Computed values

formula & space group & method & result \\
\hline
PdPt2Rh & P4/mmm, No. 123 & r2SCAN & nearest neighbours (Rh–Pt) 2.73 Å; nearest neighbours (Pd–Pd) 2.75 Å \\
AsIRa2 & R-3m, No. 166 & r2SCAN+rVV10 & mean electron effective mass 0.46 electron masses \\